Calculated properties

When the reaction AlCpI2* → AlI2* + (Cp)* on Al-terminated NiAl(100) is calculated with harmonic transition-state theory on rev-vdW-DF2 (remark: this method missed its lab check on barriers), the common logarithm of the reaction probability per molecule striking the surface from the gas at 300 °C is 0.0.
When the reaction Al(CH3)2Cl* → Al(CH3)Cl* + CH3* on Al-terminated RuAl(100) precovered with 2.5 acac per nm² (1.61 nm² cell, acac: acetylacetonate) is calculated with harmonic transition-state theory on r2SCAN+rVV10//rev-vdW-DF2 (remark: the same calculation in rev-vdW-DF2 missed its lab check on clean surfaces' barriers; the saddle has no imaginary mode on a rigid slab; any barrier to entering the layer is left out; may be too fast, as any rise to the separated fragments isn't counted), the log10(reaction probability per collision from the gas) at 300 °C, site blocking by the layer ignored is 0.0.
We ran harmonic transition-state theory on rev-vdW-DF2 on the reaction CH3CH2I* → CH2CH2I* + H* on Mo(110) precovered with 10.7 O per nm² (1.12 nm² cell) (remark: this method missed its lab check on clean surfaces' barriers; the layer has a lower arrangement that the search missed; the barrier may be too high, as the path starts above the reactants' lowest state; the layer rearranges into a higher form than its reference, and a lower one may exist; any barrier to entering the layer is left out; further bonds break past the saddle) and found that its log10(reaction probability per collision from the gas) at 300 °C, site blocking by the layer ignored is -3.5.
When the reaction SiH<sub>3</sub>N(CH<sub>3</sub>)<sub>2</sub>* → N(CH<sub>3</sub>)<sub>2</sub>* + SiH<sub>3</sub>* on Ni/Si-terminated NiSi(111) precovered with 1.7 CH<sub>2</sub>CHCH<sub>2</sub> per nm² (slab area 1.16 × 10⁻¹⁴ cm² per cell) is calculated with harmonic transition-state theory on r2SCAN+rVV10//rev-vdW-DF2 (remark: the same calculation in rev-vdW-DF2 missed its lab check on clean surfaces' barriers; may be too fast, as any rise to the separated fragments isn't counted), the log10(reaction probability per collision from the gas) at 300 °C, site blocking by the layer ignored is 0.0.
When the reaction Pt(CH3)3(Cp)* → Pt(CH3)3* + (Cp)* on Si-terminated PtSi(011) (axes b < a < c) precovered with 17.7 Pt per nm² (slab area 1.58 × 10⁻¹⁴ cm² per cell) is calculated with harmonic transition-state theory on optB88-vdW//rev-vdW-DF2 (remark: the same calculation in rev-vdW-DF2 missed its lab check on clean surfaces' barriers; the barrier may be far too high, as the path may not begin at the reactant's lowest pose; the surface itself rearranges; may be too fast, as any rise to the separated fragments isn't counted), the common logarithm of the reaction probability per molecule striking the surface from the gas at 300 °C is 0.0.
When the reaction Ru(chd)(CO)3* → Ru(CO)3* + chd* on Ru(10-15) precovered with 11.8 H per nm² (1.69 nm² cell, chd: 1,3-cyclohexadiene) is calculated with harmonic transition-state theory on optB88-vdW//rev-vdW-DF2 (remark: the same calculation in rev-vdW-DF2 missed its lab check on clean surfaces' barriers; DFT didn't follow the whole path; may be too fast, as any rise to the separated fragments isn't counted), the log10(reaction probability per collision from the gas) at 300 °C, site blocking by the layer ignored is 0.0.
When AlF<sub>3</sub>* dissociation into AlF<sub>2</sub>* and F* on Al-terminated Al<sub>3</sub>Ta(110) with 8.6 preadsorbed C atoms per nm² (slab area 1.4 × 10⁻¹⁴ cm² per cell) is calculated with harmonic transition-state theory on r2SCAN+rVV10//rev-vdW-DF2 (remark: the same calculation in rev-vdW-DF2 missed its lab check on clean surfaces' barriers; the layer has a lower arrangement that the search missed; the surface itself rearranges; counts from the reactant's rearranged layer; the top may be too high, as its layer is in a higher form than the reactant's; may include a further rebuilding of the surface; any barrier to entering the layer is left out), the log10(reaction probability per collision from the gas) at 300 °C, site blocking by the layer ignored is 0.0.
When O<sub>2</sub> dissociation (O<sub>2</sub>* → 2 O*) on Ir(111) with 7.8 preadsorbed CO per nm² (slab area 1.03 × 10⁻¹⁴ cm² per cell) is calculated with harmonic transition-state theory on optB88-vdW//rev-vdW-DF2 (remark: the same calculation in rev-vdW-DF2 missed its lab check on clean surfaces' barriers; any barrier to entering the layer is left out), the log10(reaction probability per collision from the gas) at 300 °C, site blocking by the layer ignored is 0.0.
When the reaction NiCp(NO)* → Ni(NO)* + (Cp)* on Ni-terminated δ-Ni2Si(100) (axes b < a < c) precovered with 5.7 CH3 per nm² (slab area 1.05 × 10⁻¹⁴ cm² per cell) is calculated with harmonic transition-state theory on RPBE//rev-vdW-DF2 (remark: the layer rearranges into a higher form than its reference, and a lower one may exist; may be too fast, as any rise to the separated fragments isn't counted), the log10(reaction probability per collision from the gas) at 300 °C, site blocking by the layer ignored is -21.1.
We ran harmonic transition-state theory on rev-vdW-DF2 on the surface reaction N<sub>2</sub>H<sub>4</sub>* → NH<sub>2</sub>NH* + H* over Rh(111) at a Me-amd coverage of 2.5 per nm² (1.57 nm² cell, Me-amd: N,N'-dimethylacetamidinate) (remark: this method missed its lab check on clean surfaces' barriers; any barrier to entering the layer is left out) and found that its log10(reaction probability per collision from the gas) at 300 °C, site blocking by the layer ignored is 0.0.
When the reaction Ti(CH3)Cl3* → TiCl3* + CH3* on Si-terminated C54-TiSi2(111) precovered with 8.8 CH3 per nm² (slab area 1.36 × 10⁻¹⁴ cm² per cell) is calculated with harmonic transition-state theory on optB88-vdW//rev-vdW-DF2 (remark: the same calculation in rev-vdW-DF2 missed its lab check on clean surfaces' barriers; the surface itself rearranges; the layer rearranges into a higher form than its reference, and a lower one may exist; may include a further rebuilding of the surface; only an estimate, as no saddle converged; may be too fast, as any rise to the separated fragments isn't counted), the log10(reaction probability per collision from the gas) at 300 °C, site blocking by the layer ignored is -21.9.
We ran harmonic transition-state theory on RPBE//rev-vdW-DF2 on dissociation of adsorbed SiHCl<sub>3</sub> into SiCl<sub>3</sub>* and H* on Si-terminated MoSi<sub>2</sub>(112) (tetragonal phase) bearing 2.4 (CH<sub>3</sub>)<sub>3</sub>CN per nm² (slab area 1.65 × 10⁻¹⁴ cm² per cell) (remark: the barrier may be too low, as DFT didn't follow the whole path; may be too fast, as any rise to the separated fragments isn't counted) and found that its log10(reaction probability per collision from the gas) at 300 °C, site blocking by the layer ignored is -13.3.
We ran harmonic transition-state theory on optB88-vdW//rev-vdW-DF2 on the dissociation of adsorbed Co(CH<sub>2</sub>CHCH<sub>2</sub>)(CO)<sub>3</sub> into adsorbed Co(CH<sub>2</sub>CHCH<sub>2</sub>)(CO)<sub>2</sub> and CO on the Co/Si-terminated CoSi(100) surface bearing 15.4 H atoms per nm² (slab area 1.56 × 10⁻¹⁴ cm² per cell) (remark: the same calculation in rev-vdW-DF2 missed its lab check on clean surfaces' barriers; may be too fast, as any rise to the separated fragments isn't counted) and found that its log10(reaction probability per collision from the gas) at 300 °C, site blocking by the layer ignored is -2.1.
When the dissociation of Co(CH<sub>2</sub>CHCH<sub>2</sub>)(CO)<sub>3</sub>* into Co(CH<sub>2</sub>CHCH<sub>2</sub>)(CO)<sub>2</sub>* and CO* on the Si-terminated CoSi<sub>2</sub>(111) slab precovered by CH<sub>3</sub> at 5.4 per nm² (slab area 1.49 × 10⁻¹⁴ cm² per cell) is calculated with harmonic transition-state theory on RPBE//rev-vdW-DF2 (remark: the surface itself rearranges; any barrier to entering the layer is left out; only an estimate, as no saddle converged; may be too fast, as any rise to the separated fragments isn't counted), the log10(reaction probability per collision from the gas) at 300 °C, site blocking by the layer ignored is -21.1.
We ran harmonic transition-state theory on optB88-vdW//rev-vdW-DF2 on the reaction AlH3(N(CH3)3)* → AlH3* + N(CH3)3* on Al-terminated γ-TiAl(110) precovered with 3.7 CH3CH(CH3)O per nm² (slab area 1.37 × 10⁻¹⁴ cm² per cell) (remark: the same calculation in rev-vdW-DF2 missed its lab check on clean surfaces' barriers; the layer rearranges into a higher form than its reference, and a lower one may exist; the search may have missed a lower arrangement of the layer; the barrier may be far too high, as the top wasn't joined to the reactant; no saddle, as the path falls straight to the products; may be too fast, as any rise to the separated fragments isn't counted) and found that its log10(reaction probability per collision from the gas) at 300 °C, site blocking by the layer ignored is -5.4.
We ran harmonic transition-state theory on rev-vdW-DF2 on the splitting of surface-bound SiHCl<sub>3</sub> into adsorbed SiHCl<sub>2</sub> and one chlorine adatom on the silicon-terminated (112) face of tetragonal WSi<sub>2</sub> precovered with 14.5 fluorine atoms per square nanometer (slab area 1.24 × 10⁻¹⁴ cm² per cell) (remark: this method missed its lab check on clean surfaces' barriers; the layer has a lower arrangement that the search missed; the surface itself rearranges; counts from the reactant's rearranged layer; the top may be too high, as its layer is in a higher form than the reactant's; may include a further rebuilding of the surface; only an estimate, as no saddle converged) and found that its log10(reaction probability per collision from the gas) at 300 °C, site blocking by the layer ignored is -20.5.